Calculated properties

Ti5NiSb3 (space group P63/mcm, #193) by r²SCAN => density of states within about 0.4 eV of the Fermi level 0.718 states/eV per atom
Hf4C2SiGe (space group P-6m2, #187), neutral Ge_C, calculated in a cell of 32 atoms by r²SCAN => density of states within about 0.4 eV of the Fermi level 0.341 states/eV per atom
Ti2RuPtBi2 (space group I-42d) by MACE-MPA-0 (machine-learned potential) => bulk modulus 118 GPa
ZrPt6Ag (space group P4/mmm, #123), neutral V_Pt (next to 2 Ag, 8 Pt and 2 Zr), calculated in a cell of 32 atoms by HSE => density of states within about 0.4 eV of the Fermi level 0.588 states/eV per atom
Zr3CAs (space group Cmcm, #63), Si_As, substitution level 1/6 by HSE => density of states within about 0.4 eV of the Fermi level 0.350 states/eV per atom
Mg2Cd3S5 (space group R3m), Cu substituting for Mg (site 1 of 2), 1 in 8 by MACE-MPA-0 (machine-learned potential) => substitution energy 2.72 eV
Nb2Ru3 (space group I4/mmm) by r²SCAN => lattice constant a 3.181 Å, lattice constant c 15.46 Å, density 10.38 g/cm³, mean distance to the nearest neighbour 2.628 Å, mean distance from Nb to its 8 nearest neighbours 2.688 Å
CaPdAuGa2, (100) slab, thickness ≈ 8 Å, indices referred to the ordered cell, Ag substituted for the outermost Au by GGA-PBEsol => mean distance to the nearest neighbour 2.643 Å, height between the outermost atoms 6.679 Å, distance from a replaced site to the nearest atom of the rest of the film 2.604 Å